DFT results

According to DFT (r2SCAN), the Tb2FeCo3 (02-21) surface (R-3m, #166) has a work function of 3.2 eV.

At the DFT (r2SCAN) level, the MgPd2Au (116) surface (I4/mmm, #139) shows a work function of 4.5 eV.

At the DFT (r2SCAN) level, the (100) surface of Sr3Nb2O7 (Cmcm) shows a work function of 1.9 eV.

At the DFT (r2SCAN) level, the Rh3SnB (111) surface (Pm-3m, #221) shows a work function of 5.0 eV.

At the DFT (r2SCAN) level, the triclinic Mn4Al11 (01-1) surface shows a work function of 4.4 eV.

At the DFT (r2SCAN) level, the Zr2Al (310) surface (I4/mcm, #140) shows a work function of 3.8 eV.

According to DFT (r2SCAN), the Y2PtS (010) surface (Cmcm, #63) has a work function of 2.6 eV.

At the DFT (r2SCAN) level, the B2 ScAg (211) surface shows a work function of 3.4 eV.

According to DFT (r2SCAN), the Ti3Nb2Mo (101) surface (P21/m, #11) has a work function of 3.4 eV.

At the DFT (PBEsol) level, the Hf2Ge (332) surface (I4/mcm, #140) shows a work function of 4.1 eV.

According to DFT (r2SCAN), the Lu4InN3 (10-12) surface (P63/mmc, #194) has a work function of 3.0 eV.

At the DFT (r2SCAN) level, the ZrPt2In7 (100) surface (I4/mmm, #139) shows a work function of 4.4 eV.

According to DFT (r2SCAN), the Ti6IrZn (201) surface (Pm-3, #200) has a work function of 3.9 eV.

At the DFT (r2SCAN) level, the (112) surface of Zr4SiAs (P4/mcc) shows a work function of 3.4 eV.

According to DFT (PBEsol), the Sc6Mg2C (110) surface (Fm-3m, #225) has a work function of 3.5 eV.

At the DFT (r2SCAN) level, the (112) surface of Th3Pd2Si4 (C2/m) shows a work function of 3.6 eV.

At the DFT (r2SCAN) level, the FeCo4 (121) surface (I4/m, #87) shows a work function of 4.9 eV.

According to DFT (r2SCAN), the (301) surface of Y2MgNi2 (P4/mbm) (no spin) has a work function of 3.2 eV.

According to DFT (r2SCAN), the SrGaGe (11-28) surface (P63/mmc, #194) has a work function of 3.5 eV.

According to vdW-DF3-opt2, the Y3C (010) surface (Immm, #71) has a work function of 3.0 eV.

According to DFT (r2SCAN), the BaAg3Cd2 (11-21) surface (P6/mmm, #191) has a work function of 3.3 eV.

According to r²SCAN+rVV10, the TiB12 (110) surface (Fm-3m, #225) has a work function of 4.5 eV.

At the DFT (r2SCAN) level, the TlAgTe2 (201) surface (P4/nmm, #129) shows a work function of 5.0 eV.

According to r²SCAN+rVV10, the HgIn2Te (10-14) surface (R-3m, #166) has a work function of 4.2 eV.

At the DFT (r2SCAN) level, the Nd2ScSi2 (201) surface (P4/mbm, #127) shows a work function of 3.5 eV.

At the DFT (r2SCAN) level, the (116) surface of Lu2CoGa4Ge2 (I4/mmm) (no spin) shows a work function of 4.2 eV.

According to DFT (r2SCAN), the GdMg2Au (112) surface (Cmcm, #63) has a work function of 3.7 eV.

At the DFT (r2SCAN) level, the NiPdAl2 (103) surface (P4/mmm, #123) (spin-unpolarized) shows a work function of 4.5 eV.

According to DFT (r2SCAN), the Zr2CN (110) surface (P4/mmm, #123) has a work function of 2.9 eV.

According to DFT (r2SCAN), the Mg2Al7 (310) surface (C2/m, #12) has a work function of 3.9 eV.

According to DFT (r2SCAN), the ThGe2 (110) surface (Cmmm, #65) has a work function of 4.3 eV.

According to r²SCAN+rVV10, the alpha-PbO2 (111) surface (Pbcn, #60) has a work function of 6.5 eV.